DFT results

With MACE-MPA-0 (machine-learned potential), we obtain for MnCu5 (P2/m) (+1.5% uniaxial strain along [001]) a strain energy per atom of 1.682 meV per atom and an applied uniaxial stress (σ > 0 for tension) of 2.885 GPa.
With MACE-MPA-0 (machine-learned potential), we obtain for zinc-blende GaSb (F-43m) (ε_[110] = +1%, uniaxial) a strain energy per atom of 0.620 meV per atom and an applied uniaxial stress (σ > 0 for tension) of 0.663 GPa.
With LDA, we obtain for MnTe2Zr6 (P-62m) a net spin moment of 0.16 μB/atom.
Calculations on AlIn3NSb3 (R3m) (+1.2% (0001) biaxial strain) with PET-MAD-S 1.6 (machine-learned potential) yield a cell volume per atom of 27.8 Å³ per atom.